DFT results

We ran PBEsol on zirconium(IV) selenide [P4$_{2}$/nmc, No. 137] and found that its average volume per atom is 23.2 A^3/atom.
When La2ScTaO7 [No. 65] is calculated with MACE-MPA-0 (machine-learned potential), the average volume per atom is 14.5 A^3/atom.
We ran PBE on V$_{2}$Ti$_{3}$CN$_{4}$ [R$\bar{3}$m, No. 166] (+2.4% uniaxial strain along [11-20]) and found that its computed E$_{g}$ is 0.00 eV.
When GeSi$_{3}$O$_{8}$ [Cmmm, No. 65] (-0.8% biaxial strain in the (001) plane) is calculated with PET-OMAD-S (machine-learned potential), the average volume per atom is 8.1 A^3/atom.